Computed values

Compound & System & Functional & Remark & Result \\
\hline
w-AlN & defect pair of an Al-site vacancy and an O substitutional on N, charge 0, spin 1, about Cs symmetry, nucleus: Al with 4 N at 1.87 to 1.89 Å, 1.87 Å from the atom with the most spin, mean of 2 alike, the lower in isotropic coupling's size of 2 such & PBEsol on HSE06 geometries & the sign means little, as η is near 1 & quadrupole coupling eQVzz/h of ²⁷Al 2.59 MHz \\
theta-Al2O3 & Al-site vacancy, charge -2, spin 1/2, on the Al site with 4 O at a mean 1.77 Å, about Cs symmetry, nucleus: Al with 4 O at 1.75 to 1.80 Å, 3.13 Å from the atom with the most spin, mean of 2 alike & PBEsol on HSE06 geometries & - & quadrupole coupling eQVzz/h of ²⁷Al 5.62 MHz; net spin on the atom (in its Voronoi cell) -0.001 electrons \\